Simulation summary

isolated Ti(ads) on biaxially strained Au(111) (ε = −3%, compressive) was studied in r²SCAN+rVV10, where its shortest interatomic distance to Au at the top of the lowest hopping barrier equals 2.56 angstrom, its vertical distance above the clean surface's outermost atom at the saddle of the minimum-barrier hop equals 1.97 angstrom, its atoms-in-molecules (AIM) charge at the saddle point of the minimum-barrier hop equals 1.21 e and its absolute value of the Hirshfeld-projected spin moment on the adatom, easiest-hop TS equals 1.87 μB.